{"compound": "tau-MnAl", "space_group": "P4/mmm", "method": "SOGGA", "density of electronic states g(E) within roughly 0.4 eV on either side of the Fermi level [states/eV per atom]": 0.613, "spin polarization near EF [%]": -36.35, "max. atomic spin moment ms [μ_B]": 2.422, "experiment": "MnAl (τ, P4/mmm): ordered moment 1.94 μB (for Mn)"}